MACE-MPA-0 (machine-learned potential) run on ScNa2O6I (R-3) (remark: without LO-TO splitting) finished: highest zone-center phonon frequency = 732 cm⁻¹
PET-OMAD-S (machine-learned potential) run on Ga2Au2HfBa (P-6m2) (remark: without LO-TO splitting) finished: highest zone-center phonon frequency = 205 cm⁻¹
GGA-PBEsol run on Cu3Co2Ti3 (P-62m) (remark: without LO-TO splitting) finished: highest zone-center phonon frequency = 291 cm⁻¹
PET-OMat-S (machine-learned potential) run on Cr2Hf2C3 (C2/m) (remark: without LO-TO splitting) finished: highest zone-center phonon frequency = 722 cm⁻¹